We ran r²SCAN+rVV10 on the reaction N-H* + Zr(NEtMe)4 → N-Zr(NEtMe)3* + HNEtMe (first ligand exchange) on β-Si3N4(0001) with mixed NH2 (6.0 per nm²) and NH (6.0 per nm²) termination (1.50 nm² cell) and found that its H-N distance at the transition state (a bond that the reaction forms) is 1.28 Å, its Zr-N distance at the transition state (a bond that the reaction forms) is 2.42 Å, its N-H distance at the transition state (a bond that the reaction breaks) is 1.34 Å, its Zr-N distance at the transition state (a bond that the reaction breaks) is 2.25 Å and its lower bound on the transition state's imaginary frequency is 1232 cm-1.
We ran r²SCAN+rVV10 on the reaction N2H4 → NHNH2* + H* (dissociative adsorption) on bare Mo(110) surface (1.12 nm² cell) and found that its H-N distance at the transition state (a bond that the reaction breaks) is 1.30 Å and its lower bound on the transition state's imaginary frequency is 1254 cm-1.
We ran r²SCAN+rVV10 on the reaction Si-H* + SiMe3(NC4H8) → Si-SiMe3* + pyrrolidine (ligand exchange on a hydrogen-ended surface) on Si(100)-(2×1), with one H on each dimer atom (1.18 nm² cell) and found that its H-N distance at the transition state (a bond that the reaction forms) is 1.02 Å, its Si-Si distance at the transition state (a bond that the reaction forms) is 2.82 Å, its Si-H distance at the transition state (a bond that the reaction breaks) is 2.45 Å, its Si-N distance at the transition state (a bond that the reaction breaks) is 2.02 Å and its lower bound on the transition state's imaginary frequency is 57 cm-1.
When the reaction O-H* + Ta(NMe2)5 → O-Ta(NMe2)4* + HNMe2 (first ligand exchange) on amorphous HfO2 surface bearing 6.7 OH groups per nm² (1.19 nm² cell) is calculated with r²SCAN+rVV10 (remark: one patch of a glass that a learned potential made), the H-N distance at the transition state (a bond that the reaction forms) is 1.37 Å, the Ta-O distance at the transition state (a bond that the reaction forms) is 2.19 Å, the O-H distance at the transition state (a bond that the reaction breaks) is 1.13 Å, the Ta-N distance at the transition state (a bond that the reaction breaks) is 2.26 Å and the lower bound on the transition state's imaginary frequency is 335 cm-1.